With harmonic transition-state theory on r2SCAN+rVV10//rev-vdW-DF2, we obtain for B–O bond scission of BO* to B* + O* over the Al termination of Al₃Ti(110) (remark: the same calculation in rev-vdW-DF2 missed its lab check on barriers) a log10 of the forward rate constant in s⁻¹ (200 °C) of -1.9, a log10 of the forward rate constant in s⁻¹ (300 °C) of 0.7 and a log10 of the forward rate constant in s⁻¹ (400 °C) of 2.5.

Calculations on the initial uptake of (cyclopentadienyl)tris(dimethylamido)hafnium after the inhibitor trichloro(propyl)silane (100 Pa; a layer with a one-molecule gap in each cell wherever it stays) on Cu(111) (clean) vs. a-SiO₂ (4.1 OH nm⁻²) (under 10 Pa of precursor) with transition-state theory on optB88-vdW//r2SCAN+rVV10 (no better than guessing on published processes) (remark: r2SCAN+rVV10 missed its lab check on sticking probabilities; first steps on ideal surfaces, not a film's selectivity; one patch of a glass that a learned potential made; the slab has a lower form; this approach missed its lab check on selectivity; uptake on Cu(111) may be too high) yield a log10 of the uptake rate on Cu(111) over that on SiO2 (150 °C) of -0.1, a log10 of the uptake rate on Cu(111) over that on SiO2 (250 °C) of -0.8 and a log10 of the uptake rate on Cu(111) over that on SiO2 (350 °C) of -1.6.

With DD-PBE0, we obtain for H interstitial defect in a low-density amorphous InGaZnO₄ network (5.53 g cm⁻³) (structure 3, 168 atoms per cell) (remark: a learned potential made the glass; the activation energy is too high, to judge by measurements; the highest saddle's energy is only estimated) a long-range migration barrier from the deepest site (charge +1) of 1.49 eV.

Calculations on the band of the Hf-O stretch of OH bonded to two Hf (mixed with the skeletal bend at Hf bonded to three Br and three O; one mode per cell) at the reacting site after the step O-H* + HfBr4 → O-HfBr3* + HBr on hydroxylated (-111) face of monoclinic-phase HfO₂ with singly coordinated OH at 2.3 nm⁻² and bridging OH at 2.3 nm⁻² (cell area 1.3 nm²) with GGA-PBEsol (remark: such values missed their lab check in r2SCAN+rVV10; the product may have lower forms; less sure, as it couples to atoms that were held) yield a harmonic wavenumber of 424 cm-1.